When thermal ALD of Rh on Rh(111) from Rh(CH2CHCHCH2)Cp, then (CH3)2NNH2 (doses: 10 Pa for 2 s then 100 Pa for 10 s, with 5 s purges) is calculated with a mean-field microkinetic model on rev-vdW-DF2 (worse than guessing on published processes) (remark: this model missed its lab check; the precursor already loosens a ligand as it lands; the model has no sink for the precursor's carbon, so any that stays limits growth; no growth of Rh, with solid C favoured; that may be false, as this functional puts deposition too far uphill; not yet steady), the net Rh loading per cycle at T = 300 °C is 0.00 atoms/nm².